Relaxed structures from a DFT study of interstitial Li at the P core of the perfect 60° dislocation in InP (F-43m)

They can include metastable forms and reference structures, such as a clean host or a free molecule. Learned potentials proposed many of the starting structures, and made any amorphous part.

The defect in the dipole's cell (In288LiP288), relaxed in r2SCAN:
577
Lattice="19.6787 -20.5315 -0.9592 23.5939 20.5315 0.4259 0 0 16.707" pbc="T T T"
P 23.933 -3.848 -0.064
In 19.061 -2.986 -0.064
In 26.346 -2.992 -0.06
P 16.717 -3.883 0.046
P 21.714 -7.258 0.125
P 29.092 -7.19 0.135
In 24.12 -6.409 0.09
P 31.576 -3.566 0.091
P 21.513 -17.533 0.214
In 23.968 -16.657 0.207
P 24.136 -14.091 0.225
In 26.581 -13.256 0.23
P 26.643 -10.671 0.191
In 21.779 -9.819 0.201
In 29.078 -9.801 0.215
In 16.91 -6.427 0.21
In 31.518 -6.219 0.192
In 16.806 -16.679 0.274
P 16.949 -14.125 0.341
In 19.344 -13.242 0.266
P 19.379 -10.685 0.263
P 11.389 -0.645 0.276
In 14.623 -9.848 0.401
P 14.551 -7.316 0.412
In 34.201 -2.889 0.413
P 12.245 -10.711 0.539
In 12.048 -3.101 0.471
In 9.822 -6.626 0.647
P 42.137 -0.464 0.588
In 37.469 0.439 0.62
P 35 -0.411 0.698
P 7.408 -7.335 0.77
P 9.791 -4.138 0.809
P 38.002 2.959 0.774
In 5.352 -2.936 0.935
In 33.448 4.066 0.944
In 35.858 7.304 0.893
P 33.441 6.572 1.005
P 6.031 -0.448 1.146
In 1.313 0.467 1.11
P 31.091 3.18 1.069
In 31.015 10.681 1.109
In 8.553 0.379 1.169
P 9.211 2.891 1.19
P 11.778 6.249 1.247
In 28.66 7.352 1.176
P 28.618 9.875 1.209
In 11.784 3.607 1.288
P 26.311 6.424 1.303
In 14.186 7.223 1.329
P 14.209 9.831 1.257
P 21.488 9.815 1.343
In 16.646 10.678 1.327
In 23.886 10.695 1.308
P 16.727 13.259 1.329
P 23.951 13.251 1.348
In 26.344 14.152 1.3
In 26.448 3.88 1.354
P 19.121 6.393 1.383
In 21.526 7.255 1.37
In 19.173 14.097 1.369
P 19.404 16.658 1.439
P 26.541 16.701 1.398
In 21.859 17.548 1.442
P 14.942 -0.569 1.493
P 16.874 2.955 1.459
P 24.106 2.958 1.464
In 19.28 3.832 1.477
In 17.279 0.403 1.637
P 22.163 -0.465 1.717
P 29.318 -0.419 1.711
In 24.529 0.425 1.706
P 20.285 -3.853 2.044
In 22.668 -2.992 1.999
In 31.421 0.855 2.03
P 27.677 -3.803 2.064
In 15.505 -3.027 2.122
In 30.122 -2.897 2.118
P 25.375 -7.245 2.19
In 20.491 -6.406 2.208
In 27.799 -6.38 2.207
In 20.352 -16.661 2.308
P 20.523 -14.102 2.348
In 22.939 -13.233 2.315
P 22.991 -10.667 2.291
P 30.28 -10.727 2.314
In 25.413 -9.819 2.273
P 18.112 -7.278 2.298
P 32.731 -7.159 2.305
P 17.934 -17.569 2.353
In 15.805 -13.235 2.44
In 18.19 -9.826 2.356
P 15.807 -10.695 2.477
In 13.361 -6.488 2.517
In 35.203 -6.383 2.454
P 13.221 -3.966 2.53
P 35.394 -3.806 2.509
In 11.049 -9.913 2.644
In 37.909 -2.993 2.572
P 11.014 -7.405 2.717
P 38.562 -0.484 2.701
In 41.012 0.432 2.683
In 34.049 0.684 2.829
In 6.284 -6.443 2.877
In 8.769 -3.177 2.928
In 36.949 3.922 2.875
P 6.37 -3.908 3.005
P 34.556 3.166 3.01
P 37.013 6.449 2.967
In 32.259 7.374 3.109
P 2.443 -0.427 3.195
In 4.91 0.464 3.231
In 29.917 4.047 3.169
P 32.218 9.886 3.182
P 9.517 -0.733 3.291
P 5.478 2.993 3.251
In 7.987 3.796 3.278
P 8.104 6.38 3.28
P 29.868 6.556 3.251
In 10.568 7.186 3.327
In 27.446 10.727 3.311
In 13.005 10.752 3.331
In 13.552 0.256 3.436
P 13.142 2.838 3.384
P 27.644 3.012 3.447
P 15.455 6.372 3.424
In 25.117 7.284 3.396
P 17.864 9.813 3.419
P 25.069 9.832 3.39
In 20.284 10.67 3.432
P 27.481 13.264 3.376
In 22.78 14.116 3.444
In 15.555 3.789 3.505
In 22.904 3.842 3.543
P 22.739 6.396 3.46
In 17.878 7.24 3.462
P 20.364 13.234 3.454
P 23.01 16.672 3.522
In 25.429 17.59 3.498
P 20.524 2.966 3.579
P 18.549 -0.459 3.763
P 25.759 -0.472 3.829
In 20.924 0.423 3.773
In 28.078 0.5 3.762
P 23.933 -3.848 4.112
In 19.057 -2.979 4.111
In 26.345 -2.992 4.117
P 16.718 -3.889 4.223
P 21.714 -7.258 4.302
P 29.092 -7.191 4.312
In 24.12 -6.409 4.267
P 31.576 -3.564 4.268
P 21.515 -17.533 4.391
In 23.972 -16.658 4.382
P 24.137 -14.091 4.402
In 26.583 -13.258 4.405
In 19.344 -13.243 4.442
P 19.38 -10.686 4.44
P 26.643 -10.672 4.368
In 21.779 -9.818 4.378
In 29.079 -9.804 4.39
In 16.911 -6.428 4.388
In 31.517 -6.218 4.368
P 11.417 -0.633 4.416
In 16.806 -16.679 4.45
P 16.949 -14.125 4.518
In 14.624 -9.851 4.579
P 14.553 -7.32 4.591
In 12.059 -3.086 4.637
In 34.201 -2.889 4.59
P 12.245 -10.713 4.716
In 9.825 -6.619 4.823
P 42.137 -0.463 4.765
In 37.47 0.439 4.797
P 7.41 -7.332 4.947
P 35 -0.411 4.876
P 9.802 -4.13 4.984
P 38.002 2.96 4.95
In 5.352 -2.934 5.112
In 33.448 4.067 5.12
In 35.858 7.302 5.07
P 31.09 3.185 5.247
P 33.441 6.573 5.182
P 6.035 -0.448 5.324
In 8.56 0.385 5.348
In 1.313 0.467 5.287
In 31.017 10.684 5.286
P 9.211 2.896 5.371
In 11.787 3.612 5.449
P 11.775 6.255 5.428
In 28.662 7.353 5.353
P 14.209 9.829 5.432
P 28.62 9.877 5.386
In 26.453 3.881 5.531
P 26.313 6.425 5.48
In 14.187 7.217 5.493
In 21.524 7.254 5.545
P 21.488 9.814 5.519
In 16.645 10.678 5.501
In 23.885 10.695 5.485
P 16.727 13.26 5.505
P 23.951 13.251 5.525
In 19.173 14.097 5.545
In 26.344 14.152 5.477
P 14.929 -0.564 5.625
P 16.863 2.953 5.614
P 24.113 2.958 5.642
In 19.27 3.828 5.644
P 19.119 6.39 5.556
P 19.404 16.659 5.615
P 26.542 16.701 5.575
In 21.859 17.548 5.618
In 17.267 0.404 5.806
P 22.165 -0.465 5.894
P 29.317 -0.419 5.887
In 24.531 0.425 5.884
P 20.284 -3.851 6.218
P 27.677 -3.803 6.241
In 22.667 -2.992 6.175
In 31.422 0.856 6.191
In 15.501 -3.012 6.287
In 30.121 -2.896 6.295
In 25.413 -9.819 6.448
P 25.375 -7.245 6.367
In 20.491 -6.404 6.384
In 27.799 -6.38 6.382
P 17.934 -17.569 6.53
In 20.352 -16.66 6.484
P 20.522 -14.101 6.525
In 22.939 -13.233 6.49
P 22.991 -10.667 6.468
P 30.28 -10.725 6.493
In 18.191 -9.829 6.533
P 18.114 -7.282 6.474
P 32.73 -7.157 6.48
In 15.805 -13.236 6.617
In 35.203 -6.383 6.631
P 15.808 -10.697 6.656
In 13.362 -6.483 6.692
P 13.221 -3.96 6.702
P 35.394 -3.806 6.686
In 37.909 -2.993 6.748
In 11.05 -9.911 6.82
P 11.016 -7.403 6.892
P 38.563 -0.484 6.878
In 41.013 0.433 6.859
In 34.046 0.683 7.005
In 6.285 -6.442 7.053
In 8.774 -3.176 7.101
In 36.949 3.921 7.052
P 37.012 6.448 7.144
P 6.373 -3.907 7.18
P 34.555 3.165 7.187
In 29.917 4.048 7.349
In 32.259 7.375 7.286
P 2.443 -0.427 7.372
In 4.909 0.464 7.405
P 5.477 2.993 7.43
P 29.869 6.556 7.429
P 32.219 9.887 7.358
P 9.524 -0.732 7.47
In 7.986 3.797 7.454
P 8.104 6.38 7.459
In 10.567 7.188 7.503
In 27.446 10.727 7.487
In 13.004 10.754 7.503
In 13.541 0.255 7.562
P 13.14 2.839 7.559
P 27.645 3.013 7.627
P 15.454 6.373 7.596
P 22.739 6.396 7.635
In 17.878 7.24 7.633
In 25.117 7.284 7.572
P 17.864 9.813 7.594
P 25.069 9.833 7.566
In 20.285 10.67 7.608
P 20.364 13.234 7.631
P 27.481 13.264 7.552
In 22.78 14.116 7.621
P 20.525 2.965 7.746
In 15.553 3.79 7.657
In 22.905 3.842 7.716
P 23.009 16.672 7.699
In 25.428 17.59 7.674
P 18.545 -0.46 7.935
In 20.92 0.422 7.946
In 28.08 0.501 7.94
P 25.761 -0.471 8.006
P 23.932 -3.848 8.289
In 19.056 -2.978 8.285
In 26.345 -2.992 8.294
In 24.12 -6.409 8.443
P 16.718 -3.891 8.388
P 31.576 -3.565 8.445
P 26.643 -10.67 8.544
P 21.713 -7.257 8.479
P 29.092 -7.189 8.489
In 31.518 -6.219 8.546
P 21.512 -17.533 8.567
In 16.806 -16.679 8.627
In 23.968 -16.657 8.557
P 24.136 -14.091 8.578
In 26.58 -13.255 8.58
In 19.344 -13.241 8.62
P 19.379 -10.685 8.619
In 21.778 -9.818 8.555
In 29.077 -9.801 8.567
In 16.911 -6.429 8.561
P 11.425 -0.627 8.595
P 16.949 -14.125 8.695
In 14.623 -9.849 8.755
P 14.552 -7.318 8.767
In 12.059 -3.086 8.809
In 34.201 -2.889 8.767
P 12.245 -10.712 8.892
P 42.137 -0.463 8.942
In 9.825 -6.62 8.998
In 37.469 0.439 8.973
P 7.411 -7.332 9.123
P 34.999 -0.411 9.052
P 38.002 2.959 9.127
P 9.803 -4.131 9.159
In 35.858 7.303 9.247
In 5.353 -2.936 9.286
In 33.448 4.066 9.298
P 31.091 3.181 9.424
P 33.441 6.572 9.359
P 6.034 -0.448 9.499
In 8.556 0.382 9.521
In 1.313 0.467 9.463
In 28.66 7.353 9.53
In 31.017 10.683 9.463
P 9.21 2.894 9.553
In 11.782 3.614 9.612
P 11.777 6.254 9.609
P 14.209 9.836 9.607
P 28.619 9.876 9.563
In 26.448 3.88 9.71
P 19.12 6.392 9.73
P 26.311 6.424 9.657
In 14.185 7.228 9.656
In 21.526 7.255 9.72
P 21.488 9.814 9.695
In 16.647 10.679 9.676
In 23.886 10.695 9.661
P 16.727 13.261 9.682
P 23.951 13.251 9.701
In 19.173 14.098 9.722
In 26.344 14.152 9.653
P 14.938 -0.583 9.757
P 16.875 2.952 9.764
P 24.107 2.958 9.82
In 19.282 3.831 9.811
P 19.404 16.659 9.792
P 26.542 16.701 9.751
In 21.859 17.548 9.795
In 17.267 0.402 9.979
P 22.162 -0.466 10.069
P 29.319 -0.419 10.065
In 24.529 0.425 10.06
P 20.283 -3.852 10.393
P 27.677 -3.803 10.417
In 22.667 -2.993 10.352
In 31.422 0.855 10.385
P 25.375 -7.244 10.543
In 15.504 -3.026 10.453
In 30.122 -2.897 10.472
P 22.991 -10.667 10.644
In 25.413 -9.818 10.625
In 20.491 -6.404 10.561
In 27.799 -6.38 10.56
P 17.933 -17.569 10.707
In 20.352 -16.66 10.661
P 20.522 -14.102 10.702
In 22.938 -13.232 10.667
P 30.278 -10.722 10.669
In 18.19 -9.823 10.712
P 18.11 -7.274 10.655
P 32.731 -7.159 10.658
In 15.805 -13.234 10.794
P 15.807 -10.694 10.832
In 35.203 -6.383 10.808
In 13.36 -6.481 10.868
P 13.219 -3.957 10.879
P 35.394 -3.806 10.862
In 37.909 -2.993 10.925
In 11.05 -9.911 10.997
In 41.012 0.432 11.036
P 11.015 -7.403 11.069
P 38.562 -0.484 11.055
In 6.282 -6.447 11.229
In 34.05 0.684 11.182
In 36.95 3.922 11.229
In 8.766 -3.189 11.275
P 37.013 6.449 11.32
P 6.366 -3.912 11.357
P 34.557 3.166 11.364
P 2.442 -0.427 11.548
In 29.917 4.047 11.523
In 32.259 7.375 11.463
P 32.219 9.887 11.535
P 9.505 -0.744 11.642
In 13.466 0.189 11.626
In 4.908 0.464 11.581
P 5.472 2.994 11.605
In 7.976 3.801 11.628
P 8.101 6.383 11.635
P 29.868 6.556 11.605
In 10.562 7.194 11.678
In 25.114 7.282 11.749
P 25.067 9.83 11.743
In 27.444 10.725 11.664
In 13.005 10.752 11.682
P 27.479 13.262 11.729
P 13.17 2.828 11.753
P 27.645 3.012 11.802
In 15.595 3.851 11.777
P 15.456 6.408 11.768
P 22.735 6.394 11.813
In 17.89 7.25 11.808
P 17.866 9.819 11.771
In 20.288 10.673 11.785
P 20.365 13.236 11.807
In 22.781 14.116 11.797
P 20.515 2.961 11.924
In 22.899 3.84 11.896
P 23.01 16.672 11.875
In 25.428 17.59 11.851
P 18.543 -0.462 12.106
In 20.923 0.418 12.124
In 28.078 0.5 12.116
P 25.76 -0.473 12.182
P 23.932 -3.849 12.465
In 19.06 -2.982 12.463
In 26.346 -2.993 12.471
In 24.12 -6.409 12.62
P 16.712 -3.874 12.571
P 31.576 -3.565 12.622
P 21.512 -17.533 12.744
In 23.967 -16.657 12.736
P 26.642 -10.67 12.721
In 21.779 -9.818 12.731
In 29.077 -9.801 12.745
P 21.714 -7.257 12.655
P 29.092 -7.189 12.666
In 16.908 -6.42 12.743
In 31.518 -6.219 12.723
In 16.807 -16.679 12.804
P 24.135 -14.09 12.755
In 26.579 -13.255 12.759
In 19.344 -13.242 12.796
P 19.38 -10.685 12.794
P 11.399 -0.624 12.77
P 16.95 -14.124 12.872
In 14.623 -9.846 12.932
P 14.551 -7.314 12.944
In 34.201 -2.89 12.944
In 12.053 -3.085 12.986
P 12.245 -10.71 13.069
P 42.136 -0.464 13.118
In 9.826 -6.622 13.176
P 35.001 -0.412 13.23
In 37.47 0.439 13.15
P 7.41 -7.333 13.3
P 9.8 -4.133 13.337
P 38.002 2.96 13.304
In 35.859 7.304 13.424
In 5.35 -2.938 13.464
In 33.449 4.068 13.474
P 33.442 6.574 13.535
In 1.312 0.467 13.64
P 31.091 3.186 13.6
In 31.017 10.683 13.64
P 6.027 -0.449 13.677
In 8.546 0.377 13.698
P 9.194 2.892 13.724
In 28.661 7.352 13.707
P 28.619 9.876 13.74
In 11.745 3.63 13.805
P 11.772 6.26 13.782
P 26.311 6.424 13.833
P 14.209 9.829 13.786
In 23.883 10.692 13.838
In 26.342 14.15 13.83
Li 14.484 1.968 13.875
In 26.449 3.88 13.885
P 19.111 6.384 13.91
In 14.186 7.219 13.851
In 21.521 7.248 13.899
P 21.485 9.809 13.873
In 16.646 10.678 13.855
P 23.949 13.248 13.878
P 16.726 13.26 13.859
In 19.173 14.097 13.899
P 26.54 16.699 13.928
P 14.889 -0.545 13.971
P 16.843 2.959 13.969
P 24.108 2.957 13.995
In 19.287 3.824 13.997
P 19.404 16.659 13.969
In 21.859 17.548 13.972
P 22.164 -0.466 14.246
P 29.318 -0.419 14.241
In 17.285 0.369 14.164
In 24.531 0.424 14.237
In 22.668 -2.994 14.529
In 31.422 0.856 14.545
P 20.284 -3.853 14.571
P 27.677 -3.803 14.594
In 15.506 -3.025 14.647
In 30.122 -2.897 14.649
P 25.375 -7.244 14.721
In 20.492 -6.406 14.737
In 27.799 -6.38 14.737
In 20.352 -16.66 14.838
In 22.938 -13.233 14.845
P 22.991 -10.667 14.821
P 30.279 -10.723 14.846
In 25.413 -9.818 14.803
P 18.112 -7.276 14.828
P 32.731 -7.16 14.835
P 17.934 -17.569 14.883
P 20.522 -14.102 14.879
In 18.19 -9.825 14.886
In 15.805 -13.234 14.97
P 15.807 -10.695 15.008
In 13.363 -6.475 15.046
In 35.203 -6.384 14.985
P 35.394 -3.806 15.039
P 13.216 -3.946 15.057
In 37.909 -2.993 15.102
In 11.052 -9.909 15.174
P 11.018 -7.399 15.247
P 38.563 -0.484 15.232
In 41.013 0.432 15.213
In 6.283 -6.446 15.406
In 34.047 0.684 15.358
In 36.949 3.922 15.405
P 6.367 -3.911 15.534
In 8.767 -3.185 15.455
P 34.556 3.166 15.54
P 37.013 6.449 15.497
In 32.26 7.376 15.64
P 2.441 -0.427 15.725
In 29.917 4.049 15.701
P 32.221 9.889 15.712
P 9.514 -0.741 15.817
In 4.906 0.465 15.761
P 5.472 2.993 15.783
In 7.977 3.8 15.812
P 8.101 6.382 15.811
P 29.869 6.557 15.782
In 27.445 10.725 15.841
P 13.163 2.816 15.911
In 10.562 7.192 15.862
In 25.115 7.282 15.926
P 17.865 9.816 15.949
P 25.067 9.831 15.92
In 13.005 10.751 15.86
P 27.479 13.262 15.906
In 13.556 0.167 16.04
P 27.645 3.013 15.978
P 15.456 6.394 15.96
P 22.735 6.394 15.99
In 17.887 7.246 15.995
In 20.286 10.671 15.962
P 20.364 13.235 15.984
In 22.78 14.116 15.974
In 25.428 17.59 16.028
P 20.515 2.962 16.108
In 15.587 3.831 16.084
In 22.899 3.84 16.07
P 23.009 16.672 16.052
P 18.548 -0.464 16.297
In 20.925 0.419 16.3
In 28.08 0.501 16.293
P 25.761 -0.471 16.359
